DFT results

| crystal | space group | theory | result | expt. |
|---|---|---|---|---|
| Hf5NiSb3 | P63/mcm | r2SCAN+rVV10 | density 12.32 g/cm³; energy above competing phases -2 meV/atom; cohesive energy 5.82 eV/atom; states at Fermi level 0.60 per eV per atom | - |
| cubic KTaO3 | - | r2SCAN | density 7.01 g/cm³; energy above competing phases -86 meV/atom; cohesive energy 6.39 eV/atom | density = 6.97 g/cm³ (perovskite) |
| TeO3 | R32 | r2SCAN+rVV10 | density 6.61 g/cm³; energy above competing phases 38 meV/atom; cohesive energy 3.74 eV/atom | TeO3 (amorphous, α): density = 5.075 g/cm³ (289 K) |
| Ta4Ni3Si2 | P-62m | r2SCAN | density 12.37 g/cm³; cohesive energy 6.45 eV/atom; states at Fermi level 0.604 per eV per atom | - |
| Al13Ta3O21 | P-3 | r2SCAN | density 6.02 g/cm³; energy above competing phases 62 meV/atom; cohesive energy 6.54 eV/atom; states at Fermi level 0.05 per eV per atom | - |
| Ta2N3F | P-1 | r2SCAN | density 10.26 g/cm³; energy above competing phases 22 meV/atom; cohesive energy 6.88 eV/atom | - |
| PbHg4Zn4Sn3O16 | P2 | r2SCAN | density 8.38 g/cm³; cohesive energy 3.56 eV/atom | - |
| Ta6AlC6O2 | P-4m2 | r2SCAN | density 12.04 g/cm³; energy above competing phases 61 meV/atom; cohesive energy 8.01 eV/atom; states at Fermi level 0.19 per eV per atom | - |
| Al28Ti3O45 | P321 | r2SCAN | density 4.11 g/cm³; cohesive energy 6.44 eV/atom | - |
| Sr(BF4)2 | P-4n2 | r2SCAN | density 2.56 g/cm³; energy above competing phases 37 meV/atom; cohesive energy 5.37 eV/atom | - |
| FeAl | P4/mmm | r2SCAN | density 5.44 g/cm³; energy above competing phases 45 meV/atom; cohesive energy 4.33 eV/atom; states at Fermi level 0.50 per eV per atom | FeAl (Pm-3m): density = 5.56 g/cm³ |
| ordered ZnTe0.25S0.75 | I-42m | r2SCAN | density 4.66 g/cm³; energy above competing phases 42 meV/atom; cohesive energy 2.96 eV/atom | - |